First-principles data

formula, space group, case, method, remark, formation energy [eV per atom]
Ba2Zn, I4/mmm, -, DFT-HSE06, doubtful: it includes the strain energy of another functional's geometry, -0.1
Se2Ta, -, two-dimensional crystal, vdW-DF3-opt2, doubtful: it includes the strain energy of another functional's geometry, -0.7
Mg2S4SeTeZn4, Cm, -, DFT-PBEsol, -, -0.9
Mo2Nb3TaTi, R-3m, 2 + 2 superlattice, BEEF-vdW, -, -0.1